## vitreous WO<sub>3</sub>, reaction W-O + H2O → W-OH + H-O of one molecule with one W-O bond, at one 1.69 Å bond picked as typical, with the attacked W bonded to 5 O, and the leaving O to 1 W, in the product
r2SCAN+rVV10 results
remark: a learned potential made the glass; its cells are open ones, with large voids; the attacked bond doesn't fully break
net charge on the attacked W by Bader partitioning: 3.11 e
net Bader charge on the departing O: -1.08 e
q<sub>Bader</sub>(O of the molecule): -1.17 e
net atomic charge of the transferred H from Bader analysis: 0.67 e